Simulation summary

formula & method & d$_{min}$(C–Rh), adsorbate C to surface Rh [Å] & d$_{min}$(O–Rh), adsorbate O to surface Rh [Å] & length of the longest C-C bond within the adsorbed species [Å] & adsorbate C–O bond length [Å] \\
\hline
CH$_3$CHC(O)CHCHC on the (211) surface of rhodium & rev-vdW-DF2 & 2.11 & 2.07 & 1.51 & 1.32 \\